Calculated properties

VHfNbC₃ (space group P3m1, trigonal) by optPBE-vdW → mean density of states in a window of roughly ±0.4 eV centred on E_F 0.347 states/eV per atom
NbN (niobium nitride) (space group P6̄2m, hexagonal), neutral V_{N} defect, calculated in a cell of 36 atoms by DFT-HSE06 → mean density of states in a window of roughly ±0.4 eV centred on E_F 0.185 states/eV per atom
Cu3SbS4 (space group Pmn21) by DFT-HSE06 → mean density of states in a window of roughly ±0.4 eV centred on E_F 0.024 states/eV per atom
Ba₄LaSn₃O₁₂ (space group Im3̄m, cubic), Bi_{Sn} defect, 1-in-6 replacement by DFT-HSE06 → mean density of states in a window of roughly ±0.4 eV centred on E_F 0.513 states/eV per atom
W₂B (ditungsten boride) (space group I4/mcm, tetragonal), P_{B} defect, 1-in-8 replacement by DFT (LDA) → mean density of states in a window of roughly ±0.4 eV centred on E_F 0.572 states/eV per atom
Rb₂TiF₅ (space group P4/mmm, tetragonal), Sn_{Ti} defect, 1-in-4 replacement by DFT-r2SCAN → mean density of states in a window of roughly ±0.4 eV centred on E_F 0.208 states/eV per atom, spin polarisation in the vicinity of the Fermi level 99.92 %, total magnetic moment per cell 2 Bohr magnetons, highest spin magnetic moment among all atomic sites 0.596 Bohr magnetons
SrCo₃B₂ (space group P6/mmm, hexagonal) by optB86b-vdW → mean density of states in a window of roughly ±0.4 eV centred on E_F 0.514 states/eV per atom
TaMoN (space group P4/nmm, tetragonal), vanadium incorporated on the tantalum sublattice, 1-in-8 replacement by DFT (LDA) → mean density of states in a window of roughly ±0.4 eV centred on E_F 0.323 states/eV per atom
Ca₅Zn₂Sb (space group Fmmm, orthorhombic) by HSEsol → mean density of states in a window of roughly ±0.4 eV centred on E_F 0.720 states/eV per atom
LaHg2Tl (space group Fm-3m), neutral Tl vacancy, 32-atom cell by DFT (LDA) → mean density of states in a window of roughly ±0.4 eV centred on E_F 0.452 states/eV per atom
VIr₂Co (space group P4/mmm, tetragonal), Ti_{V} defect, 1-in-8 replacement by DFT-r2SCAN → mean density of states in a window of roughly ±0.4 eV centred on E_F 0.600 states/eV per atom
Sc2AlSi2 (space group P4/mbm) by DFT-PBEsol → mean density of states in a window of roughly ±0.4 eV centred on E_F 0.380 states/eV per atom
LiSr₃IrO₆ (space group R3̄c, rhombohedral), Co_{Ir} defect, 1-in-4 replacement by DFT-r2SCAN (remark: doubtful: the run may have ended in a false, metastable or unconverged electronic or spin state) → mean density of states in a window of roughly ±0.4 eV centred on E_F 0.288 states/eV per atom, spin polarisation in the vicinity of the Fermi level -92.70 %, highest spin magnetic moment among all atomic sites 1.182 Bohr magnetons
Sr₆IrPt (space group P3̄1c, trigonal) by MS2 → mean density of states in a window of roughly ±0.4 eV centred on E_F 0.610 states/eV per atom
Ta₃AlC₂ (space group P6₃/mmc, hexagonal), Hg_{Al} defect, 25% Hg doping by DFT-PBEsol → mean density of states in a window of roughly ±0.4 eV centred on E_F 0.301 states/eV per atom
Ca₃Au₂Zn₂Sb₄ (space group P3̄m1, trigonal), neutral Sb_{Zn} defect, calculated in a cell of 44 atoms by DFT-HSE06 → mean density of states in a window of roughly ±0.4 eV centred on E_F 0.115 states/eV per atom
Hf3ZrC2S2 (space group P3m1), neutral Hf vacancy (site 2 of 3), 32-atom cell by DFT-PBEsol → mean density of states in a window of roughly ±0.4 eV centred on E_F 0.235 states/eV per atom
Ba2Ga3Al4Ge (space group P-4m2) by DFT-HSE06 (remark: doubtful) → mean density of states in a window of roughly ±0.4 eV centred on E_F 0.174 states/eV per atom
SrNbO₃ (space group R3̄c, rhombohedral), neutral V_{Sr} defect, calculated in a cell of 40 atoms by MS-B86bl (remark: doubtful) → mean density of states in a window of roughly ±0.4 eV centred on E_F 0.237 states/eV per atom
Mn₃Fe₃Ga₂ (space group Pmmm, orthorhombic), neutral Fe_{Ga} defect, calculated in a cell of 32 atoms by DFT-r2SCAN → mean density of states in a window of roughly ±0.4 eV centred on E_F 0.615 states/eV per atom, spin polarisation in the vicinity of the Fermi level -55.14 %, total magnetic moment per cell 74.36 Bohr magnetons, highest spin magnetic moment among all atomic sites 3.531 Bohr magnetons
Yb₄As₃ (space group I4̄3d, cubic), neutral V_{As} defect, calculated in a cell of 28 atoms by DFT-HSE06 → mean density of states in a window of roughly ±0.4 eV centred on E_F 0.269 states/eV per atom
YbNi₂Sn (space group Pm3̄m, cubic) by DFT-PBEsol (remark: doubtful: the average over energy may be far from the value at the Fermi level itself, and can even change the other way) → mean density of states in a window of roughly ±0.4 eV centred on E_F 3.555 states/eV per atom
ordered Hf₀.₅Ti₁.₅CN (space group Pmmm, orthorhombic) by rev-vdW-DF2 → mean density of states in a window of roughly ±0.4 eV centred on E_F 0.294 states/eV per atom
MgNiIn5 (space group P4/mmm), neutral Mg vacancy, 28-atom cell by DFT (LDA) → mean density of states in a window of roughly ±0.4 eV centred on E_F 0.445 states/eV per atom